{"formula": "Zn2Ni2NbTi", "sg": "P-3m1", "xc": "r²SCAN", "cell length a [angstrom]": 4.254, "unit cell dimension c [angstrom]": 5.131, "mass density [g/cm3]": 8.032, "avg. NN distance rNN [angstrom]": 2.493, "distance from zinc to the closest atom in its first coordination shell [angstrom]": 2.457, "longest center-to-vertex distance in the Zn coordination polyhedron [angstrom]": 2.792}
{"formula": "SnTi2SiO8", "sg": "Imm2", "xc": "r²SCAN", "reciprocal of the direction-averaged inverse hole effective mass [m0]": 1.700}
{"formula": "Al3P2As", "sg": "C2/m", "case": "C2/m order", "xc": "GFN1-xTB (tight binding)", "E − E(Immm ordering) [meV atom⁻¹]": 3.461}
{"formula": "Ni7PtPdFe3", "sg": "Pmmm", "xc": "BLYP", "density of states within about 0.4 eV of the Fermi energy [states/eV per atom]": 0.902, "degree of spin polarisation around EF [%]": -61.62, "maximum local spin moment [μ_B]": 2.934}
{"formula": "FeMn3Ti4", "sg": "I4/mmm", "case": "I4/mmm order with 42% unlike pairs", "xc": "mBEEF", "density of states within about 0.4 eV of the Fermi energy [states/eV per atom]": 1.085}
{"formula": "HfGe", "sg": "Pnma", "xc": "PET-OMat-S (machine-learned potential)", "Voigt–Reuss–Hill shear modulus [GPa]": 54.50, "Young's modulus E in the Hill approximation [GPa]": 142.4, "ν_VRH": 0.307, "longitudinal sound speed in the polycrystalline material [km s⁻¹]": 4.172, "transverse acoustic velocity vT in polycrystalline form [km s⁻¹]": 2.202, "ΘD (elastic) [K]": 276.9}
{"formula": "CoLuF5", "sg": "C2/c", "xc": "WC", "maximum local spin moment [μ_B]": 2.689}
{"formula": "Hf2CaBa3O8", "sg": "P-3m1", "xc": "r²SCAN", "volume [A^3/atom]": 17.9}